Calculations on hafnium nitride (No. 194) ((0001) biaxial strain, ε∥ = +3%, ε⊥ = 0) with DFT (PBEsol) yield an elastic strain energy of 41.99 meV/atom and a mean in-plane stress (negative in compression) of 18.80 GPa.
Calculations on zinc-blende ZnTe (biaxial ε∥ = +1.2%, (001) plane) with revPBE+D3(BJ) yield an elastic strain energy of 1.297 meV/atom and a mean in-plane stress (negative in compression) of 0.712 GPa.
With PET-OMat-S (machine-learned potential), we obtain for yttrium hafnate pyrochlore (uniaxial [110] strain of +0.5%) an elastic strain energy of 0.252 meV/atom and a uniaxial tensile stress (negative in compression) of 1.215 GPa.
Calculations on h-BN (P63/mmc) (+3% uniaxial strain along [1-100], other dimensions held) with r2SCAN+rVV10 yield an elastic strain energy of 21.61 meV/atom and a uniaxial tensile stress (negative in compression) of 25.88 GPa.
With DFT (PBEsol), we obtain for Al₄PAs₂Sb (No. 6) (biaxial ε∥ = -0.75%, (010) plane) an elastic strain energy of 1.199 meV/atom and a mean in-plane stress (negative in compression) of -1.041 GPa.
Calculations on NbTiSr₂O₆ (No. 123) (biaxial ε∥ = -0.8%, (110) plane) with PET-OMat-S (machine-learned potential) yield an elastic strain energy of 1.835 meV/atom and a mean in-plane stress (negative in compression) of -2.887 GPa.
Calculations on BiAgSr (No. 194) (applied [112̄0]–[0001] shear of +2.25%) with DFT-LDA yield an elastic strain energy of 1.175 meV/atom and a shear stress of 0.599 GPa.
With RPBE, we obtain for zinc-blende GaAs (F-43m) (+1.5% biaxial strain in the (001) plane) an elastic strain energy of 3.231 meV/atom and a mean in-plane stress (negative in compression) of 1.394 GPa.
With PET-OMat-S (machine-learned potential), we obtain for ordered Sn₁.₅Ge₁.₅N₄ (No. 146) (biaxial ε∥ = -1.6%, (0001) plane) an elastic strain energy of 5.120 meV/atom and a mean in-plane stress (negative in compression) of -3.826 GPa.
With DFT (PBE), we obtain for ZrGeO4 (I-4m2) (+3% biaxial strain in the (110) plane) an elastic strain energy of 14.19 meV/atom and a mean in-plane stress (negative in compression) of 5.761 GPa.
Calculations on YGdO₂ (No. 160) (biaxial ε∥ = -2%, (0001) plane) with MACE-MPA-0 (machine-learned potential) yield an elastic strain energy of 8.759 meV/atom and a mean in-plane stress (negative in compression) of -3.701 GPa.
With PET-MAD-S 1.6 (machine-learned potential), we obtain for AlTiAs (No. 43) (biaxial ε∥ = +2.4%, (001) plane) an elastic strain energy of 15.53 meV/atom and a mean in-plane stress (negative in compression) of 6.251 GPa.
With PET-OMat-S (machine-learned potential), we obtain for Ta2O5 (Pmmn) (+0.5% biaxial strain in the (100) plane) an elastic strain energy of 0.767 meV/atom and a mean in-plane stress (negative in compression) of 1.666 GPa.
With DFT (PBEsol), we obtain for GaSc₂Y₃N₆ (No. 156) ((112̄0) biaxial strain, ε∥ = +1.6%, ε⊥ = 0) an elastic strain energy of 8.338 meV/atom and a mean in-plane stress (negative in compression) of 6.426 GPa.
With PET-MAD-S 1.6 (machine-learned potential), we obtain for Cr₂AgK₃O₈ (No. 164) (applied [0001]–[11̄00] shear of +1.12%) an elastic strain energy of 0.081 meV/atom and a shear stress of 0.138 GPa.
Calculations on high quartz (silica) (biaxial ε∥ = +4.5%, (0001) plane) with non-SCC DFTB (tight binding) yield an elastic strain energy of 22.41 meV/atom and a mean in-plane stress (negative in compression) of 6.174 GPa.
Calculations on NiSi2 (Fm-3m) (-2.4% uniaxial strain along [001]) with GFN1-xTB (tight binding) yield an elastic strain energy of -0.228 meV/atom and a uniaxial tensile stress (negative in compression) of -0.081 GPa.
Calculations on Ni₆CoFe₇ (No. 123) (uniaxial [001] strain of -1.2%) with MACE-MPA-0 (machine-learned potential) yield an elastic strain energy of 0.903 meV/atom and a uniaxial tensile stress (negative in compression) of -2.049 GPa.
Calculations on 4H-ZnS (P63mc) (+1.6% biaxial strain in the (0001) plane, other dimensions held) with PET-OMat-S+D3(BJ) (machine-learned potential) yield an elastic strain energy of 5.388 meV/atom and a mean in-plane stress (negative in compression) of 2.707 GPa.
With DFT (PBEsol), we obtain for BST50 (No. 123) (biaxial ε∥ = -0.75%, (100) plane) an elastic strain energy of 1.684 meV/atom and a mean in-plane stress (negative in compression) of -2.873 GPa.
Calculations on Ni₁₂Y₂As₇ (No. 174) (biaxial ε∥ = +2%, (0001) plane) with PET-OMat-S (machine-learned potential) yield an elastic strain energy of 7.128 meV/atom and a mean in-plane stress (negative in compression) of 3.962 GPa.
Calculations on InAg₂ (No. 25) (biaxial ε∥ = +1.2%, (100) plane) with DFT (PBE) (remark: doubtful) yield an elastic strain energy of 2.099 meV/atom.
With MACE-MPA-0 (machine-learned potential), we obtain for AlMn₃Mg₂Se₈ (No. 166) (biaxial ε∥ = +1%, (112̄0) plane) an elastic strain energy of 1.341 meV/atom and a mean in-plane stress (negative in compression) of 0.927 GPa.
With PET-OMat-S (machine-learned potential), we obtain for SnZrS₂Se₂ (No. 5) (uniaxial [010] strain of +1.5%) an elastic strain energy of 0.253 meV/atom and a uniaxial tensile stress (negative in compression) of 0.161 GPa.